First-principles data

When the intermetallic CoPt2Ni3(010) surface in Cm (film thickness 7.9 Å) is calculated with DFT-PBEsol, the near-Fermi-level density of states (DOS, window half-width ≈ 0.2 eV) is 1.395 states/eV per atom, the spin polarization ratio near the Fermi energy is -70.69 % and the highest spin moment of any atom is 2.065 μB. We ran DFT-HSE06 on the PuOBr(100) surface in P4/nmm (film thickness 10.1 Å) (remark: doubtful) and found that its EA is 2.0 eV. When calcium yttrium zirconium oxide (CaY2ZrO6) in R3 is calculated with DFT (LDA), the theoretical maximum bandgap in the neighbourhood of the Fermi energy is 4.591 eV and the theoretical energy gap between occupied and unoccupied states is 4.591 eV. We ran DFT-HSE06 on a (010) film of Mg2ZnSi (about 8 Å thick (on the ordered crystal's own axes), with Al for the outermost Mg) and found that its work function Φ is 4.1 eV. When a Pb substitutional on In (Pb_In) (site 1 of 2) in yttrium scandium indium selenide (YSc2In3Se6) in C2/m (1 out of 9) is calculated with DD-r²SCANH, the theoretical maximum bandgap in the neighbourhood of the Fermi energy is 0.450 eV, the theoretical energy gap between occupied and unoccupied states is 0.450 eV, the total magnetic moment per cell is 1 μB and the highest spin moment of any atom is 0.314 μB. We ran DFT-PBEsol on Fe4Sn3Ge in P4/mmm and found that its near-Fermi-level density of states (DOS, window half-width ≈ 0.4 eV) is 0.852 states/eV per atom. When the (100) surface of GaB2As2Sb in Imm2 (3.5 Å film) is calculated with DFT-r2SCAN, the VBM depth below vacuum is 5.1 eV. We ran SevenNet-0 (machine-learned potential) on a Pt substitutional on Pd (Pt_Pd) (site 3 of 4) in intermetallic TiPd9Al2 in P4/mmm (1 out of 36) and found that its substitutional energy is -0.2 eV.